First-principles data

| formula | method | distance to the nearest Rh atom (at the step's foot) [Å] | Bader charge (at the step's foot) [e] | magnitude of its Hirshfeld spin moment (at the step's foot) [μB] |
|---|---|---|---|---|
| single Rh adatom at an A-type step on Rh(111) | DFT (PBEsol) | 2.51 | 0.00 | 0.00 |